Calculated properties

At the PBE+D3(BJ) level, LiAgCl2 (R-3m, No. 166) (uniaxial strain ∥ [0001]: -2%) shows a cell volume per atom of 18.7 Å³/atom. At the PBE level, LiTaO3 (R3, No. 146) (R3 site ordering, fraction of unlike pairs = 71%) shows a relative energy E_rel (reference: R3c ordering) of 71.98 meV/atom.